Au$_{6}$Nb$_{2}$Ta in R$\bar{3}$m / HSE06 / bulk modulus 200 GPa